Task: estimate the PBEsol at r2SCAN's lattice result for the Al-C pair (Al_Si–C_Si) in α-quartz silicon dioxide (P3₂21) (charge state 0, C1 symmetry).
Answer: bond length C-O (the shortest at the defect) 1.248 Å

Task: estimate the r2SCAN+rVV10 result for a C atom (in C5HF6O2; bonded to O and 2 C; one of 2 alike) of reacted hexafluoroacetylacetone (enol) (split into C5HF6O2 (on Hf) and H (on O)) on HfO₂(1̄11) (monoclinic, hydroxylated, 2.3 terminal OH nm⁻² + 2.3 bridging OH nm⁻²) (0.76 nm⁻² coverage) (remark: other products may be lower).
Answer: bond length C-O 1.24 Å, shortest bond length C-C 1.40 Å, longest bond length C-C 1.55 Å and height above the adsorbate-free surface's top heavy atom 1.6 Å